Calculations on Ta0.54Ti0.46O2.27 glass with r2SCAN+rVV10 (remark: a learned potential made the glass) yield a density of 6.247 g/cm³, a Young's modulus of 101 GPa, a mean coordination of the cations of 5.64, a mean bond length of 1.947 Å and a formation energy of -3.13 eV/atom.